Computed values

When ZnSe (zinc selenide) is calculated with LDA, the theoretical band gap is 1.0 eV. As measured, it has a band gap of 2.7 eV (bulk).